DFT results

Within r2SCAN molecular dynamics, a recoil event initiated on the sulfur sublattice of MoS2 (2H, 3-fold Mo-coordinated PKA, 150 atoms, T = 0 K, r2SCAN+rVV10 lattice constants, PKA direction [-0.11 -0.89 1 -0.55] at 104° to a bond, impact parameter 1.1 Å on the S atom 4.7 Å ahead, one run, E_PKA = 14.3 eV) is found to have a final N_vac(Mo) of 0.00, a final N_vac(S) of 1, a residual misplaced atom count (interstitial, shifted or anti-site) of 2, a like-atom replacement count of 0.00 and a final PKA distance d_final from its starting site of 5.1 Å.